Simulation summary

Crystal	Space group	Method	Remark	p-type Fermi-level pinning energy relative to the valence band maximum [eV]	n-type Fermi-level limit below the conduction band edge [eV]
Na2HgO2	I4/mmm	r2SCAN with HSE06 band edges	only lower bounds	-0.08	-0.45